At the PBEsol level, Cd2HgS2Se (P3m1) shows a softest optical mode frequency at q = 0 (negative if unstable) of 25.39 1/cm.